Formula, System, Theory, Remark, Result
"aqueous Si(OH)F2-OSi(OH)3 + OH⁻ reaction (Si–O cleavage, SiO2 cluster model)", "associative attack at 1 molar etchant, with 3 more water molecules included explicitly", PBE0-D3(BJ)/SMD//B3LYP-D4, this method missed its lab check, "Gibbs free energy of the reactant complex relative to the separated reactants at 25 °C -53.5 kJ mol⁻¹; ΔG_TS1 referenced to the separate reactants (Si–O bond making and H transfer, T = 25 °C) -10.5 kJ mol⁻¹; Gibbs energy of the addition intermediate at 25 °C measured from the isolated reactants -61.6 kJ mol⁻¹; Gibbs free energy of TS2 (Si–O bond cleavage) relative to the separated reactants at 25 °C -8.6 kJ mol⁻¹; relative Gibbs energy of the post-reaction complex (25 °C, separated reactants as zero) -54.4 kJ mol⁻¹"
"Ga(OH)2(H2O)-PH2 + Cl2 reaction in water (Ga–P bond oxidation, cluster model of GaP)", "1 M etchant, +3 explicit H2O, multi-step oxidation", r²SCAN-D4/SMD//B3LYP-D4, this method missed its lab check; includes the metal's uptake of water; the metal may hold too few waters, "Gibbs free energy of the reactant complex relative to the separated reactants at 25 °C -11.0 kJ mol⁻¹; Gibbs energy of the first intermediate relative to the separated reactants (with the bond whole and no new group other than water on the metal after the oxidant has split, 25 °C) -203.2 kJ/mol; Gibbs energy of the second intermediate relative to the separated reactants (with the bond whole and no new group other than water on the metal after the oxidant has split, 25 °C) -231.9 kJ/mol; Gibbs energy of the third intermediate relative to the separated reactants (with the bond whole and a new group other than water on the metal after the oxidant has split, 25 °C) -238.0 kJ/mol; fourth transition-state free energy with respect to infinitely separated reactants (gallium–phosphorus bond cleavage, 25 °C) -229.8 kJ mol⁻¹; relative Gibbs energy of the post-reaction complex (25 °C, separated reactants as zero) -345.5 kJ mol⁻¹"